Simulation summary

According to LAK, AcAgSeO6 (space group P312) has a mean atomic volume of 14 Å³/atom.

According to LDA, Pt4CoAl5 (space group P4/mmm) (shear strain of +1.5% between the [001] and [100] directions) (remark: doubtful: the run may have ended in a false, metastable or unconverged electronic or spin state) has a net magnetization of 0.0 μB per atom.